Calculated properties

## TiO₂:Al (rutile, 4 Al_Ti + 2 V_O in 12 f.u.), one quasi-random cell, stress-free, space group Pm
DFT (LDA) results
remark: not checked against measurements
calculated bandgap: 2.09 eV